Computed values

Task: estimate the r2SCAN result for monoclinic BaSrCaWO6 [Cm, #8] (remark: doubtful: the cell and its end members may not have kept one structure).
Answer: mixing energy relative to Ba2CaWO6 and Sr2CaWO6 in the C2/m structure 8.780 meV per atom